With PBEsol on HSE06 geometries, we obtain for the complex formed by a calcium-for-yttrium substitution and a hafnium-for-yttrium substitution (CaY–HfY) in cubic O3Y2 (charge state +1, total spin 1/2, Y sites with CN = 6 (avg. Y–O 2.28 Å) and CN = 6 (avg. 2.28 Å), point group ≈ C1) a summed spin population Σρ(Ca) of 0.00 electrons, a summed spin population Σρ(Hf) of 0.00 electrons, a summed spin population Σρ(O) of 1.02 electrons and a summed spin population Σρ(Y) of -0.02 electrons.